Crystal & Space group & Theory & Result \\
\hline
monoclinic SnSi$_3$O$_8$ & C2, No. 5 & HSE06@PBE & theoretical band gap 5.43 eV \\
TaRhAuZn & I-4m2 & DFT (r2SCAN) & volume 15.4 Å³/atom \\
monoclinic Li$_3$MgRu$_4$Zn$_4$ & Cm, No. 8 & DFT (r2SCAN) & volume 13.5 Å³/atom \\
ordered Sn$_{0.5}$Ge$_{0.5}$Sc$_{2}$Se$_{4}$ & R3m & DFT (PBEsol) & formation energy -1.21 eV/atom \\